Calculated properties

r2SCAN+rVV10 predicts that Ti3PtN (space group Cmcm) has a formation energy of -1.34 eV atom⁻¹. PBEsol, with HSE06's band energies gives defect chalcopyrite CdIn2Se4 (space group I-4) a weighted hole mobility μ(m*_DOS/me)^(3/2) of 25 cm²/Vs and a hole mobility perpendicular to the c axis in a tetragonal, trigonal or hexagonal crystal of 59 cm²/Vs. r2SCANh, of the electrons alone, at long wavelengths predicts that Sr3Ta2O8 (space group R-3m) has a Δn of 0.032 and a refractive index (RI) of 1.800. r2SCAN+U gives a (131)-oriented Nd3FeO6 surface (space group Cmc21) (remark: may be polar) a surface energy of 1.22 J m-2.